Computed values

Fm-3m LiCl(100) on C2/m In2Ge2O7(111), fit 2 | r²SCAN+rVV10 with HSE06 band edges | valence band discontinuity ΔE_v (positive if higher in LiCl) 0.765 eV | conduction band discontinuity ΔE_c (positive if higher in LiCl) 4.78 eV
Ba3As2O8 (01-12)/orthorhombic CsPbBr3 (010) heterojunction | r²SCAN+rVV10 with HSE06 band edges | valence band discontinuity ΔE_v (positive if higher in Ba3As2O8) -2.94 eV | conduction band discontinuity ΔE_c (positive if higher in Ba3As2O8) 1.67 eV
cubic ZnS (110)/Rb2PtS2 (001) heterojunction | r²SCAN+rVV10 with HSE06 band edges | valence band discontinuity ΔE_v (positive if higher in ZnS) -3.14 eV | conduction band discontinuity ΔE_c (positive if higher in ZnS) -2.15 eV
NaF (100)/CdO (100) heterojunction, fit 2 | r²SCAN+rVV10 with HSE06 band edges | valence band discontinuity ΔE_v (positive if higher in NaF) -3.16 eV | conduction band discontinuity ΔE_c (positive if higher in NaF) 4.80 eV
InGa3N4 (010) [wurtzite (11-20)]/AlInAs2 (100) [zincblende (110)] heterojunction | r²SCAN+rVV10 with HSE06 band edges | valence band discontinuity ΔE_v (positive if higher in InGa3N4) -1.04 eV | conduction band discontinuity ΔE_c (positive if higher in InGa3N4) -0.254 eV
Fm-3m Mg2Si(110) on F-43m InSb(110) | r²SCAN+rVV10 with HSE06 band edges | valence band discontinuity ΔE_v (positive if higher in Mg2Si) -0.227 eV
P-3m1 Mg3Sb2(0001) on P-6m2 GaSe(0001) | r²SCAN+rVV10 with HSE06 band edges | valence band discontinuity ΔE_v (positive if higher in Mg3Sb2) 1.71 eV | conduction band discontinuity ΔE_c (positive if higher in Mg3Sb2) 0.444 eV
Si (110)/RbLaO2 (10-14) heterojunction, fit 2 | r²SCAN+rVV10 with HSE06 band edges | valence band discontinuity ΔE_v (positive if higher in Si) 1.30 eV | conduction band discontinuity ΔE_c (positive if higher in Si) -2.33 eV